PBEsol run on HfO2: polar orthorhombic HfO2 with 1 C and 1 La added, and 1 Hf and 2 O removed, in charge state +1, structure 3731be finished: E − E_start = 1.11 eV
PBEsol run on Si: silicon with 2 B and 1 N added, and 2 Si removed, in charge state −1, structure 5f5975 finished: E − E_start = -2.07 eV
PBEsol run on GaN: GaN with 1 Mg, 2 O and 1 H added, and 1 N removed, in charge state −2, structure 14b570 finished: E − E_start = -1.07 eV
PBEsol run on SiO2: α-quartz with 1 B and 2 N added, and 1 O and 1 Si removed, structure 9ff429 finished: E − E_start = -1.75 eV
r2SCAN run on InP: InP with 1 Mg, 1 P and 1 Zn added, and 2 In removed, in charge state −1, structure b64e3e finished: E − E_start = -0.49 eV
PBEsol run on ZrO2: monoclinic ZrO2 with 1 Nb added, and 1 O and 1 Zr removed, in charge state +1, structure f1bf85 finished: E − E_start = -0.39 eV